HSE06 on r²SCAN geometries run on a-InGaZnO4 obtained at a quenching rate of 3 K ps⁻¹, In atom (neighbours O at 2.09, 2.13, 2.24, 2.26, 2.27 and 2.29 Å; nearest metal Ga at 3.07 Å; 4.62 Å from the defect) at an O vacancy (charge +1; the missing O was bonded to 3 In; nearest metals In at 1.8 Å, In at 2.3 Å, In at 2.4 Å, Ga at 2.9 Å and Ga at 3.5 Å) (remark: a learned potential made the glass; it may ionize in a larger cell; this form is never the stable one in HSE06) finished: s-projected atomic spin population (PAW sphere) = 0.005 electrons, on-site p spin magnetisation within the PAW radius = 0.001 electrons, spin-up minus spin-down d occupation in the atom's PAW sphere = 0.000 electrons